crystal	symmetry	case	theory	remark	top zone-centre optical mode [1/cm]
ordered In0.75Al0.25P	P3m1, #156	-	PBEsol	without LO-TO splitting	423
HgIn4P4Se	R3m, #160	-	PET-OMat-S (machine-learned potential)	without LO-TO splitting	311
TaFeRh2	P4/mmm	-	r2SCAN	doubtful; without LO-TO splitting	241
Ca3Zr2TiN6	C2/m, #12	-	PBEsol	without LO-TO splitting	627
NiAu4Cu	P4/mmm, #123	-	PBEsol	without LO-TO splitting	221
ordered In0.4Al0.6As	I-4m2, #119	at 3 GPa	PBEsol	without LO-TO splitting	380
VWRhAu	Pmmm, #47	-	HSE12	without LO-TO splitting	246
Hg2SnPbAs4	I-42m, #121	-	SevenNet-0 (machine-learned potential)	without LO-TO splitting	191
AuCu2PSe4	I-42m, #121	-	PBEsol	without LO-TO splitting	347
Ga3SbNAs3	Pmm2	on the lattice of Ga3AlNAs3	PBEsol	without LO-TO splitting	447
strontium thioaluminate	I422, #97	-	r2SCAN+D3(BJ)	without LO-TO splitting	523
HfPdGa	P-6m2, #187	-	PET-OMat-S (machine-learned potential)	without LO-TO splitting	219